{"compound": "adsorbed SiOH on W(110)", "method": "rev-vdW-DF2", "nearest surface W distance from adsorbate Si [Å]": 2.46, "intramolecular O–H bond length of the adsorbed species [Å]": 0.97, "intramolecular O–Si bond length of the adsorbed species [Å]": 1.65}